First-principles data

Compound; Case; Method; Ionization energy [eV]
3R-CuAlO₂(011̄2) surface; outermost layer O, subsurface CuAl, from the bulk band edges; HSE; 5.8